First-principles data

transition-state theory on optB88-vdW//r2SCAN+rVV10 gives tetrakis(dimethylamido)hafnium adsorbed on a full inhibitor layer of aniline (bound by aniline + OH* → C6H6N* + H2O; 4.6 per nm²), less one molecule per cell, on (1̄11) facet of monoclinic HfO₂ bearing 2.3 terminal and 2.3 bridging hydroxyl (OH) groups per square nanometer (1.31 nm² cell, gas at 10 Pa) (remark: not checked against measurements; with estimated vibrations) a base-10 logarithm of the equilibrium fractional coverage of the intact adsorbate at 250 °C, without reactions of -6.9.